DFT results

[r2SCAN+rVV10] C10H8ClN3O2Zn (space group P-1, #2): 2p orbital population per N atom (occupied states) = 3.3, barycentre of the filled part of the N 2p band referenced to the valence band edge Ev = -4.94 eV, 1s orbital population per H atom (occupied states) = 0.7, barycentre of the filled part of the H 1s band referenced to the valence band edge Ev = -5.90 eV, 3p orbital population per Cl atom (occupied states) = 5.7, barycentre of the filled part of the Cl 3p band referenced to the valence band edge Ev = -1.40 eV